## Tb3NbO7 (Amm2)
GGA-PBE results
V/N: 13.8 Å³ per atom

## TlSrLaCuO5 (Aem2)
r²SCAN results
max. atomic moment: 0.49 μB
magnetization: 0.00 T
min(E_non-FM) − EFM: -72 meV per magnetic atom

## Sr2SbAs (P31m, no. 157)
r²SCAN results
V/N: 34.2 Å³ per atom

## HfZnLi2O4 (I-4m2, no. 119)
PBE0 results
computed lowest direct bandgap: 6.35 eV
ρ: 6.72 g/cm³
decomposition energy ΔEd (compound minus competing phases): 55 meV atom⁻¹